Simulation summary

Calculations on a two-dimensional (2D) nanosheet of GeSb2Se4 with LDA (remark: doubtful) yield a VBM depth below vacuum of 5.71 eV. Calculations on a two-dimensional (2D) nanosheet of Sb2Se3 with LAK yield a VBM depth below vacuum of 5.29 eV. Calculations on a two-dimensional (2D) nanosheet of SnZnSSe (+2% uniaxial strain in its plane, at right angles to a shortest lattice vector, other dimensions held) with PW91 (remark: doubtful) yield a VBM depth below vacuum of 5.09 eV. Calculations on a two-dimensional (2D) nanosheet of SnS2 with PBEsol yield a VBM depth below vacuum of 6.73 eV. With revPBE, we obtain for a two-dimensional (2D) nanosheet of Sn2Pt2S4Te3Se (remark: doubtful) a VBM depth below vacuum of 4.52 eV. With HSE06@PBE, we obtain for a two-dimensional (2D) nanosheet of SnGeBi4Te8 (+0.75% uniaxial strain in its plane, at right angles to a shortest lattice vector) a VBM depth below vacuum of 5.20 eV. Calculations on a two-dimensional (2D) nanosheet of MoSeTe (+2.4% biaxial strain in its plane) with LDA (remark: doubtful) yield a VBM depth below vacuum of 5.76 eV. Calculations on a two-dimensional (2D) nanosheet of InSe with PBEsol yield a VBM depth below vacuum of 5.96 eV. With HSE06, we obtain for a two-dimensional (2D) nanosheet of Cd2PI (on the lattice of Cd2AsI) (remark: doubtful) a VBM depth below vacuum of 4.89 eV. Calculations on a two-dimensional (2D) nanosheet of BiNbS2Se2 (+4.5% biaxial strain in its plane) with HSE06@PBE (remark: doubtful) yield a VBM depth below vacuum of 6.02 eV. With HSE06@PBE, we obtain for a two-dimensional (2D) nanosheet of HfZrN2Br2 a VBM depth below vacuum of 6.78 eV. Calculations on a sheet of Ge2BiSb3Te8 with PBE0@PBE (remark: doubtful) yield a VBM depth below vacuum of 5.09 eV. Calculations on a sheet of InSbSeTe2 (+6% biaxial strain in its plane) with HSE06@PBE (remark: doubtful) yield a VBM depth below vacuum of 5.85 eV. With MS2, we obtain for a two-dimensional (2D) nanosheet of HfS2 a VBM depth below vacuum of 6.67 eV. Calculations on a sheet of Al2SeS with WC (remark: doubtful) yield a VBM depth below vacuum of 6.08 eV. With r2SCAN, we obtain for a two-dimensional (2D) nanosheet of BAs a VBM depth below vacuum of 5.09 eV. Calculations on a two-dimensional (2D) nanosheet of ordered InSe0.5S0.5 (+2.4% biaxial strain in its plane) with HSE06 (remark: doubtful) yield a VBM depth below vacuum of 6.65 eV. Calculations on a sheet of CuBr2 with r2SCAN+rVV10 (remark: doubtful: it relaxed to a cell whose proportions differ from the given one's by over 8%) yield a VBM depth below vacuum of 6.35 eV. Calculations on a two-dimensional (2D) nanosheet of HfSe2 (on the lattice of TiSe2) with HSEsol (remark: doubtful: this k-mesh is coarse for a metal) yield a VBM depth below vacuum of 5.47 eV. With PBE0@PBE, we obtain for a two-dimensional (2D) nanosheet of BiOI (+3% uniaxial strain along a shortest lattice vector) a VBM depth below vacuum of 7.15 eV. Calculations on a sheet of PtPI with PBEsol (remark: doubtful) yield a VBM depth below vacuum of 4.39 eV. With PW91+SOC, we obtain for a sheet of WSTe (remark: doubtful) a VBM depth below vacuum of 4.30 eV. With revPBE, we obtain for a two-dimensional (2D) nanosheet of ZrSSe (remark: doubtful) a VBM depth below vacuum of 6.50 eV. With PBE+D3(BJ), we obtain for a two-dimensional (2D) nanosheet of PbSnAs2 (remark: doubtful) a VBM depth below vacuum of 4.21 eV. With r2SCAN, we obtain for a two-dimensional (2D) nanosheet of GeSb2Te4 a VBM depth below vacuum of 5.03 eV. Calculations on a two-dimensional (2D) nanosheet of ordered Sn0.25Ge0.75Se with PBE (remark: doubtful) yield a VBM depth below vacuum of 4.42 eV. With PBEsol, we obtain for a two-dimensional (2D) nanosheet of ordered GaSe0.5S0.5 (remark: doubtful) a VBM depth below vacuum of 5.95 eV. With HSE06@PBE, we obtain for a sheet of BiSbS3 a VBM depth below vacuum of 6.65 eV. With PBE, we obtain for a two-dimensional (2D) nanosheet of ZrPtS2Se2 (remark: doubtful) a VBM depth below vacuum of 5.61 eV. With PBEsol, we obtain for a two-dimensional (2D) nanosheet of WSe2 a VBM depth below vacuum of 5.14 eV. With HSE06@PBE, we obtain for a two-dimensional (2D) nanosheet of SnBiInTe4 (+0.75% biaxial strain in its plane) (remark: doubtful) a VBM depth below vacuum of 5.10 eV. Calculations on a two-dimensional (2D) nanosheet of InS (on the lattice of InSe) with PBE yield a VBM depth below vacuum of 6.13 eV.